Simulation summary

Compound & Symmetry & System & Method & Remark & Result \\
\hline
cubic gallium arsenide (GaAs) & #216 & titanium on the gallium sublattice at the As-core 90° Shockley partial dislocation, Burgers vector 1/6⟨112⟩, line along ⟨110⟩, glide plane (111), core structure: glide set, with the double-period reconstruction, one defect per 16.0 Å of line & HSE06 on r²SCAN geometries & not checked against measurements; includes the potential of a charged line, which depends on the cell & core-site defect level (0/-1) above bulk Ev 0.38 eV; core-site defect level (-1/-2) above bulk Ev 0.73 eV \\
cubic aluminum arsenide (AlAs) & #216 & arsenic on the aluminum sublattice at the Al-core 30° Shockley partial dislocation, Burgers vector 1/6⟨112⟩, line along ⟨110⟩, glide plane (111), core structure: glide set, with its core atoms paired along the line, one defect per 16.1 Å of line & DFT-r2SCAN & not checked against measurements & Fermi level above the bulk VBM at which the defect in the bulk changes between charge states +2 and +1 0.39 eV; Fermi level above the bulk VBM at which the defect in the bulk changes between charge states +1 and 0 0.87 eV \\
cubic cadmium telluride (CdTe) & #216 & Na_i at the Te-core interstitial-type Frank partial, Burgers vector 1/3⟨111⟩, line along ⟨110⟩, fault plane (111), lowest core structure found, one defect per 18.5 Å of line & DFT-r2SCAN & not checked against measurements; includes the potential of a charged line, which depends on the cell & core-site defect level (+1/-1) above bulk Ev 0.75 eV \\
hexagonal C1 Si1 & #186 & B_i at the 90° Si-core Shockley partial in the basal plane, 4H polytype, Burgers vector 1/3⟨1-100⟩, line along ⟨11-20⟩, glide plane (0001), core structure: glide set, with the double-period reconstruction, one defect per 12.3 Å of line & DFT-r2SCAN & not checked against measurements & core-site defect level (+1/0) above bulk Ev 1.33 eV; core-site defect level (0/-1) above bulk Ev 2.21 eV; Fermi level above the bulk VBM at which the defect in the bulk changes between charge states +3 and +2 0.56 eV; Fermi level above the bulk VBM at which the defect in the bulk changes between charge states +2 and +1 1.12 eV; Fermi level above the bulk VBM at which the defect in the bulk changes between charge states +1 and -1 2.16 eV \\